First-principles data

| Compound | Symmetry | Method | Result |
|---|---|---|---|
| BLaO<sub>5</sub>Si stillwellite | P3<sub>1</sub> | r2SCAN | net magnetic moment μ 0.00 μB per atom |
| (10-17) CsNdS<sub>2</sub> surface | R-3m | r2SCAN+rVV10 | surface energy σ 0.52 J/m^2 |
| HgIn<sub>15</sub>O<sub>24</sub> | P1 | r2SCAN | shear modulus G 61 GPa; E-modulus 162 GPa |
| Ba<sub>2</sub>F<sub>2</sub>S | P-3m1 | r2SCAN | shear modulus G 25 GPa; E-modulus 64 GPa |
| europium ruthenium phosphide EuRu<sub>2</sub>P<sub>2</sub> | I4/mmm | r2SCAN | largest site-resolved magnetic moment 6.78 μB; saturation magnetization 0.92 T; absolute spin polarisation at the Fermi level 38 %; energy of the lowest non-ferromagnetic order relative to the ferromagnetic state 10 meV per magnetic atom |
| SScSe | P-1 | r2SCAN | density 4.02 g/cm^3; E<sub>hull</sub> (compound itself excluded from the hull) 67 meV atom⁻¹; crystal binding energy relative to isolated atoms 4.87 eV atom⁻¹ |
| Al<sub>2</sub>As<sub>2</sub>MgTe | Cmc2<sub>1</sub> | r2SCAN | B<sub>0</sub> 59 GPa |
| B<sub>3</sub>In<sub>2</sub>O<sub>9</sub>Y | C2/c | HSE06 | calculated direct band gap 5.14 eV; calculated band gap in the presence of spin-orbit coupling 5.07 eV; density 5.32 g/cm^3; E<sub>hull</sub> (compound itself excluded from the hull) 78 meV atom⁻¹ |